| crystal | space group | system | theory | result |
|---|---|---|---|---|
| Nb3W2Mo3 | P-1, #2 | - | PET-OMAD-S (machine-learned potential) | G_VRH 81.22 GPa; isotropic Young's modulus in the Voigt–Reuss–Hill (VRH) scheme 217.4 GPa; ν_H 0.339; polycrystalline longitudinal sound velocity 5.268 km/s; speed of sound (shear waves, polycrystal) 2.602 km/s; elastic Debye temperature θ_D 343.9 K |
| Sr2La4Sn3O2 | I4/mmm, #139 | - | MACE-MPA-0 (machine-learned potential) | bulk modulus B 48 GPa |
| ZrPd2In | - | (110)-cut slab, around 9 Å in thickness | r²SCAN | average DOS within approximately ±0.2 eV of the Fermi level 0.631 states/eV per atom |
| (001) K2NiF4-type calcium orthosilicate surface | - | 11.6 Å thick film | r²SCAN | γ_surf 0.9 J m-2 |
| (010) Tl3ClBr2 surface | Immm, #71 | 13.0 Å thick film | r2SCAN+rVV10 | ionisation energy 5.6 eV |
| FeRh5Ga4 | P4/mmm | (110) surface, 8.4 Å film | HSE06 | theoretical bandgap 0.0 eV |
| (10-10) SrIn5 surface | P6/mmm, #191 | 9.0 Å thick film | r2SCAN+SOC | average DOS within approximately ±0.2 eV of the Fermi level 0.432 states/eV per atom |
| Ru2PtAl3 | Cmmm, #65 | point defect V_Al⁰ (14-fold site), simulation box of 24 atoms | SOGGA | average DOS within approximately ±0.4 eV of the Fermi level 0.655 states/eV per atom |
| Zn5Hg3Se4Te4 | Cm | - | HSE06 | theoretical bandgap 0.6 eV |
| ZnCdHg4S2Se4 | Cm | - | PBEsol | speed of sound (shear waves, polycrystal) 1.510 km/s; elastic Debye temperature θ_D 170.1 K |
| Y8AuGe5 | I-4, #82 | point defect As_Ge (site 1 of 2), sublattice concentration 1/10 | r2SCAN+SOC | average DOS within approximately ±0.4 eV of the Fermi level 0.481 states/eV per atom |
| ScNi2Ag | P4/mmm, #123 | - | SevenNet-l3i5 (machine-learned potential) | formation energy from the elements -0.3 eV per atom |
| NaLi2Lu3Rh3Sb3 | Imm2, #44 | - | PBE0+SOC | cell volume per atom 18 Å^3/atom |
| MnAl3 | - | (100)-cut slab, thickness ~9 Å, Ga replacing the outermost Al atoms | HISS | average DOS within approximately ±0.2 eV of the Fermi level 0.271 states/eV per atom; spin polarisation near the Fermi level 13.41 %; largest atomic spin magnetic moment 3.989 Bohr magnetons |
| ZrGeSSe3 | Cmc21 | sheet, 1 layer | HSE06+D3 | cleaving energy 0.3 J m-2 |
| Au5Ag6In3 | P3m1, #156 | - | PBEsol | bulk modulus B 113 GPa |